Simulation summary

Task: estimate the hybrid DFT (HSE06) result for monoclinic P21/c Hf0.75Zr0.25O2 with 12.5% cation-site Gd doping and 3.12% of O sites vacant for charge compensation (stress-free, one quasi-random Hf21Zr7Gd4O62 cell) (remark: not checked against measurements; 4f levels left out).
Answer: calculated band gap (counting any defect levels) 5.24 eV

Q: What does hybrid DFT (HSE06) give for Pca2_1 Hf0.5Zr0.5O2:Mg with 3.12% Mg on the cation sublattice and 1.56% compensating plus 1.56% uncompensated V_O on the O sublattice (stress-free, one quasi-random Zr16Hf15MgO62 cell) (remark: not checked against measurements)?
A: The calculated band gap (counting any defect levels) is 2.37 eV.

Q: What does HSE06 on r2SCAN+rVV10 geometries give for polar orthorhombic (Pca21) HfO2 with La on 6.25% of the cation sites and compensating vacancies on 1.56% of the O sites ((001) film at -2% biaxial strain, one quasi-random Hf30La2O63 cell, lowest unconstrained path found for polarization reversal in 32 formula units)?
A: The calculated band gap (at the transition state) is 5.15 eV.

Q: What does DFT (LDA) give for polar Pca2₁ HfO2 containing In on 6.25% of cation sites together with compensating O-site vacancies on 1.56% of O sites ((001) film at 0% biaxial strain, one quasi-random Hf30In2O63 cell) (remark: not checked against measurements)?
A: The calculated band gap (counting any defect levels) is 3.49 eV.